[DFT-r2SCAN] WN (space group Pm-3m), O bound to the N vacancy, O adjacent to 4 W: shortest O-W distance = 2.12 Å, distance of O from the nearest ideal N site (a vacated one) = 0.00 Å